DFT results

Q: What does HSE06 hybrid DFT give for a Mn substitutional on B in cubic BAs (net spin 4 μB at charge 0 and 5 μB at charge -1)?
A: The mass-weighted displacement ΔQ between the charge states (0/-1) is 1.29 amu^½ Å and the largest displacement of an atom between the charge states (0/-1) is 0.06 Å.